## K2NiP2 (Cmcm)
r2SCAN+rVV10 results
net spin moment: 0.00 μB/atom

## Mg3GeTe (R3m)
r2SCAN+rVV10 results
net spin moment: 0.00 μB/atom